{"formula": "GaAlBN3", "sg": "Cmc21", "case": "neutral B interstitial, 24-atom cell", "xc": "DFT (PBEsol)", "total spin moment per cell [μ_B]": 1, "maximum spin magnetic moment on a single atom [μ_B]": 0.113}
{"formula": "Co6BSiGe", "sg": "P-6", "xc": "DFT (r2SCAN)", "remark": "doubtful", "formation enthalpy [eV atom⁻¹]": -0.1}
{"formula": "Ag2K2GeSe4", "sg": "Fddd", "xc": "hybrid DFT (HSE06)", "theoretical direct band gap [eV]": 2.198}
{"formula": "Ti4N3", "sg": "I4/mmm", "case": "C-for-N substitution (C_N) (site 2 of 2), x_C = 16.7%", "xc": "DFT (r2SCAN)", "lattice parameter a [Å]": 4.222, "c [Å]": 8.545, "doped-site bond distance d_avg, averaged over the 6 nearest neighbours [Å]": 2.119, "lattice volume change on a per-atom basis [%]": 1.195}